Q: What does PBEsol+SOC give for a freestanding sheet of Pt₃Se₄Te₂ (remark: doubtful)?
A: The ionization energy is 4.79 eV.

Task: estimate the WC result for a (010)-oriented FeSbSe surface (P2₁/c, no. 14) (film thickness 6.0 Å).
Answer: ionization energy 4.62 eV